compound  symmetry  system  functional  remark  harmonic mean of the directional hole effective masses [m_e]
Al₃GaN₄  Pm  -  PBE+D3(BJ)  -  0.696
indium monoselenide  -  sheet, +1.5% biaxial strain in its plane  MS2  -  4.243
Ge₂O₆TiZr  I4mm  -  DFT (LDA)  -  0.603
strontium titanate  Amm2  -  DFT (PBE)  doubtful  1.205
AlO₆Sc₂Y  R3  -  DFT (LDA)  doubtful  1.291
CdSSeZn  P3m1  -  DFT (LDA)  -  0.212
AsBaBrPb  Pmm2  -  TPSS  doubtful  0.974
AsBiLi₂O₈Pt₄  P4mm  -  PW91  -  0.588